cubic RuTi (Pm-3m), vacancy-assisted rhodium migration, on the Ru sublattice, in a pair with one Ru vacancy
functional: r²SCAN
Bader charge of Rh (at the transition state): -1.58 e
magnetic moment of Rh (at the transition state): 0 μB
relaxation volume (at the transition state): 1.8 Å³
shortest Rh-Ti distance (at the transition state): 2.64 Å
shortest Rh-Ru distance (at the transition state): 3.03 Å